Calculated properties

| compound | space group | theory | compression modulus [GPa] |
|---|---|---|---|
| Al5Sb3Te3 | Cm | r2SCAN | 40 |